DFT results

r2SCAN + spin-orbit coupling predicts that Cu3Ni [R-3m, No. 166] has an orbital magnetic moment of nickel with spins along c of 0.042 μB and an orbital moment of Ni for a-axis magnetisation of 0.033 μB. HSE06 predicts that Pd2CoF9 [C2, No. 5] has a calculated bandgap energy of 0.84 eV. r2SCAN+rVV10 shifted to the HSE06 gap predicts that USc2Rb2Se6 [C2/m, No. 12] has a refractive index n for 589 nm light polarised normal to (001) of 2.20, an index of refraction at 17° to the b-axis for a wavelength of 589 nm of 2.48 and a refractive index at 589 nm in a direction 17° from the a axis of 2.49. r2SCAN+rVV10 gives ThPd2Cs2Te4 [C2/m, No. 12] a reflectance at 450 nm of 34 %, a reflectance at 550 nm of 32 %, a reflectance at 633 nm of 28 % and a reflectance at 650 nm of 27 %. r²SCAN gives LaEuGa3O7 [Cmm2] a La 5d projected DOS at the Fermi level (states/eV per La atom) of 0.003, a La 4f projected DOS at the Fermi level (states/eV per La atom) of 0.002, a Eu 5d projected DOS at the Fermi level (states/eV per Eu atom) of 0.012, a Eu 4f projected DOS at the Fermi level (states/eV per Eu atom) of 2.38, a Ga 4s projected DOS at the Fermi level (states/eV per Ga atom) of 0.004 and a Ga 4p projected DOS at the Fermi level (states/eV per Ga atom) of 0.002. r²SCAN predicts that Zr4RhCu3 [R-3m] has an average volume of zirconium atoms by Bader partitioning of 15.1 Å3, an average volume of rhodium atoms by Bader partitioning of 24.2 Å3 and an average volume of copper atoms by Bader partitioning of 18.2 Å3. r2SCAN+rVV10 shifted to the HSE06 gap gives C9H7N7 [Pc, No. 7] a direct optical absorption onset E_onset at 1 μm⁻¹ of 4.40 eV, a calculated excess of the optical onset over the energy gap of 0.11 eV, a direct optical absorption onset E_onset at 10 μm⁻¹ of 4.43 eV, an α_dir(589 nm) of 0.00 per μm and a theoretical maximum power conversion efficiency of a 0.5 μm thick solar cell from direct absorption of 0.0 %. r²SCAN gives Zn9Co2Zr3 [Immm, No. 71] a mean atomic volume of 15.3 Å³ per atom. r2SCAN + spin-orbit coupling predicts that UNa6O6 [R-3, No. 148] has a spin-orbit-induced spin splitting in the valence band of 0.00 meV, an α (VB spin splitting) of 0.00 eV Å, a spin splitting of the conduction band of 0.00 meV and a conduction-band spin-splitting coefficient α of 0.00 eV Å. r²SCAN predicts that RhFe2V [P4/mmm, No. 123] (remark: metallic, and in good metals electrons carry most of the heat) has a B/G of 3.33, a longitudinal sound velocity of 5.42 km/s, a shear wave velocity of 2.51 km/s, a Debye sound velocity v_D of 2.83 km/s, a Debye temperature θ_D of 360 K and a minimum phonon thermal conductivity of 1.1 W/m-K. r2SCAN+rVV10 gives C8H7N9O8 [P-1, No. 2] an effective hole mass 23° away from the [110] direction of 6.3 m0, a valence-band hole effective mass at an angle of 19° to c of 13 m0 and an effective hole mass 20° away from the [1−1−1] direction of 45 m0. r²SCAN predicts that AgMnLaGe2 [I-4m2, No. 119] has a 11 component of the elastic stiffness tensor in Voigt notation of 157 GPa, a 12 component of the elastic stiffness tensor in Voigt notation of 40.7 GPa, a 13 component of the elastic stiffness tensor in Voigt notation of 59.9 GPa, a 33 component of the elastic stiffness tensor in Voigt notation of 133 GPa, a 44 component of the elastic stiffness tensor in Voigt notation of 58.7 GPa and a 66 component of the elastic stiffness tensor in Voigt notation of 46.5 GPa.